First-principles data

Lu2WO6 (space group P2/c) was studied in HSE06 hybrid DFT, where its magnetic moment per atom equals 0.00 μ_B/atom.

Within r²SCAN, with independent particles, α-ZrSi is found to have an imaginary part of the film's refractive index at 365 nm of 2.44 and a film refractive index at 365 nm of 2.92.

Ba2OTe (space group P4/nmm, no. 129) was studied in r2SCAN meta-GGA, where its ρ_calc equals 4.68 g cm⁻³, its formation energy ΔEcp relative to the most competing phases equals 231 meV atom⁻¹ and its cohesive energy (E_coh) equals 4.55 eV per atom.

V2WCr (space group F-43m, no. 216) was studied in r2SCAN meta-GGA, where its magnetic moment per atom equals 0.00 μ_B/atom.

Within r²SCAN+rVV10, Cd3BeSe4 (space group I-42m, no. 121) is found to have a ρ_calc of 5.49 g cm⁻³, a formation energy ΔEcp relative to the most competing phases of 20 meV atom⁻¹ and a cohesive energy (E_coh) of 3.09 eV per atom.

ScInTe2 (space group R-3m, no. 166) was studied in Boltzmann equation in r²SCAN (remark: without scattering by electrons), where its anisotropy factor κ_lat(max)/κ_lat(min) at T = 300 K from the BTE with the r2SCAN meta-GGA equals 1.81, its lowest principal lattice thermal conductivity at 300 K from the phonon Boltzmann equation with r2SCAN force constants equals 0.63 W/(m·K) and its mean phonon thermal conductivity at 300 K calculated with the r2SCAN functional equals 0.966 W/(m·K).

Mn3CoSi4 (space group R3, no. 146) was studied in r2SCAN meta-GGA, where its red-green coordinate a* minus yellow-blue coordinate b* equals -3.2.

Within perturbation theory (r²SCAN), Rh2Sn3S3 (space group R-3, no. 148) is found to have an electronic contribution to the dielectric constant as entered in AMSET of 14.5.

Within Boltzmann equation in the hybrid HSE06, Al5C3N (space group P6_3/mmc, no. 194) is found to have a fractional contribution of the wave-like channel to κph at T = 300 K (BTE, HSE06 force constants) of 3.77 %, a ratio of maximum to minimum directional lattice thermal conductivity at 300 K from the Boltzmann transport equation with HSE06 of 1.11, a lowest principal lattice thermal conductivity (LTC) at 300 K from an HSE06 phonon BTE calculation of 16.31 W/(m·K), a HSE06 mean relative line width of the phonon modes at 300 K from the Peierls-Boltzmann equation of 1.96 %, an orientationally averaged κph at T = 300 K from the BTE with HSE06 force constants of 17.49 W/(m·K) and an isotropically averaged κph for 50 nm grains at 300 K at the HSE06 level of 9.8 W/(m·K).

Zn2SnGeP4 (space group I-4) (temperature: 300, grain: 2) was studied in Boltzmann equation in the hybrid HSE06, where its orientationally averaged κph at T = 300 K from the BTE with HSE06 force constants equals 33.00 W/(m·K), its lowest principal lattice thermal conductivity (LTC) at 300 K from an HSE06 phonon BTE calculation equals 33.00 W/(m·K), its ratio of maximum to minimum directional lattice thermal conductivity at 300 K from the Boltzmann transport equation with HSE06 equals 1.00, its HSE06 mean relative line width of the phonon modes at 300 K from the Peierls-Boltzmann equation equals 0.64 %, its fractional contribution of the wave-like channel to κph at T = 300 K (BTE, HSE06 force constants) equals 0.24 % and its average lattice thermal conductivity at 300 K for a grain size of 2 nm (BTE, HSE06) equals 0.847 W/(m·K).

As measured, K2SnSe3 (P-1) has a density of 3.53 g/cm³ (triclinic, single crystal, calculated from X-ray cell). Within r²SCAN+rVV10, K2SnSe3 (space group P-1, no. 2) is found to have a ρ_calc of 3.69 g cm⁻³, a formation energy ΔEcp relative to the most competing phases of 8 meV atom⁻¹ and a cohesive energy (E_coh) of 3.28 eV per atom.

Within HSE06 hybrid DFT, CdPt3O6 (space group Cmmm, no. 65) is found to have a magnetic moment per atom of 0.00 μ_B/atom.

Within HSE06 hybrid DFT, Ba3Fe3SbSi2O14 (space group P321, no. 150) is found to have a computed smallest direct gap of 4.30 eV.

Within strained cells' levels (r²SCAN, without spin-orbit coupling), rock-salt MgS (space group Fm-3m, no. 225) (temperature: 300, bands: hse06, carriers: holes, doping: 19) is found to have a valence-band deformation potential of 1.4 eV.

Sr8Ga8O19 (space group Cm, no. 8) was studied in r2SCAN meta-GGA, where its ΔEf equals -2.51 eV per atom.

Within isotropic Eliashberg theory in r²SCAN, HfTcB2 (space group Pnma, no. 62) is found to have a superconducting transition temperature from isotropic Eliashberg theory of 1.0 K.